compound; symmetry; case; method; calculated lowest direct band-gap energy E_dir [eV]
ordered AlP₀.₇₅Sb₀.₂₅; Amm2; with the lattice vectors of Al₄P₃As; r2SCAN+rVV10; 0.594